{"formula": "RhHg4", "sg": "Im-3m", "xc": "PBEsol+DMFT at 600 K with a fixed double counting, paramagnetic", "Eg (DMFT, paramagnetic) [eV]": 0.0, "mass renormalisation factor within DMFT": 1.05, "Sommerfeld coefficient γ per formula unit from DMFT [mJ/(mol K²)]": 6.0, "largest instantaneous local magnetic moment along one axis from DMFT [Bohr magnetons]": 1.02, "largest persistent on-site moment along one axis in the paramagnetic DMFT solution [Bohr magnetons]": 0.00}
{"formula": "Mn2ZnN", "sg": "Cmcm", "case": "double counting: fixed, bands: pbesol, kelvin: 600", "xc": "PBEsol+DMFT at 600 K with no U on the anions and a fixed double counting, paramagnetic", "Eg (DMFT, paramagnetic) [eV]": 0.0, "largest persistent on-site moment along one axis in the paramagnetic DMFT solution [Bohr magnetons]": 2.63, "largest instantaneous local magnetic moment along one axis from DMFT [Bohr magnetons]": 3.06}
{"formula": "HfSnF6", "sg": "Fm-3m", "xc": "HSE06 hybrid DFT", "calculated Eg [eV]": 5.76}
{"formula": "AgHg2InSe4", "sg": "I-42m", "case": "start: HSE06", "xc": "G0W0@HSE06 with spin-orbit coupling", "G₀W₀ margin of the topological class [eV]": 0.37, "signed inversion gap at the G0W0 level (negative when bands are inverted) [eV]": 0.37}
{"formula": "BaMg2Bi2", "sg": "P-3m1", "xc": "r2SCAN meta-GGA", "E_form [eV atom⁻¹]": -0.80}
{"formula": "BaTiN2", "sg": "P4/nmm", "xc": "r2SCAN meta-GGA", "E_form [eV atom⁻¹]": -1.52}
{"formula": "AlSiSe", "sg": "R-3m", "xc": "r2SCAN meta-GGA", "E_form [eV atom⁻¹]": -0.59}
{"formula": "YMoO3", "sg": "Pnma", "case": "u: 3.5, double counting: following, bands: r2scan, kelvin: 600", "xc": "r2SCAN+DMFT at 600 K with U = 3.5 eV, paramagnetic", "Eg (DMFT, paramagnetic) [eV]": 1.34, "largest persistent on-site moment along one axis in the paramagnetic DMFT solution [Bohr magnetons]": 2.65, "largest instantaneous local magnetic moment along one axis from DMFT [Bohr magnetons]": 2.84}
{"formula": "NbCoB2", "sg": "Pnma", "xc": "r2SCAN meta-GGA", "density ρ [g/cm³]": 7.51, "energy above the lowest-energy combination of other phases [meV/atom]": 18, "energy of cohesion [eV atom⁻¹]": 6.49, "density of states at the Fermi level [per eV per atom]": 0.37}
{"formula": "Na2CaI4", "sg": "Cmmm", "xc": "r2SCAN+rVV10", "density ρ [g/cm³]": 3.84, "energy above the lowest-energy combination of other phases [meV/atom]": 1, "energy of cohesion [eV atom⁻¹]": 3.09}
{"formula": "YNiAl5", "sg": "Cmcm", "case": "double counting: fixed, bands: r2scan, kelvin: 600", "xc": "r2SCAN+DMFT at 600 K with a fixed double counting, paramagnetic", "Eg (DMFT, paramagnetic) [eV]": 0.0, "mass renormalisation factor within DMFT": 1.02, "Sommerfeld coefficient γ per formula unit from DMFT [mJ/(mol K²)]": 8.8, "largest persistent on-site moment along one axis in the paramagnetic DMFT solution [Bohr magnetons]": 0.01, "largest instantaneous local magnetic moment along one axis from DMFT [Bohr magnetons]": 0.91}
{"formula": "La2SnTe", "sg": "C2/c", "xc": "r2SCAN meta-GGA", "bulk modulus K [GPa]": 50}